Calculated properties

[DFT-r2SCAN] AuInSn2 [Cmcm]: Re ε_r at 633 nm wavelength = -28, absorptive part ε_2 of the complex permittivity for 633 nm light = 27